DFT results

| formula | case | theory | remark | isotropic ⁶⁹Ga hyperfine coupling a [MHz] | axial ⁶⁹Ga hyperfine coupling b (A∥ = a + 2b) [MHz] |
|---|---|---|---|---|---|
| alpha-GaN | (Mg_Ga–Mg_Ga) defect complex, charge -1, spin 1/2, about Cs symmetry, nucleus: Ga with 4 N at 1.91 to 1.96 Å, 3.7 Å from the atom with the most spin, mean of 2 alike | PBEsol on HSE06 geometries | the isotropic part lacks core polarization | -12.4 | 0.23 |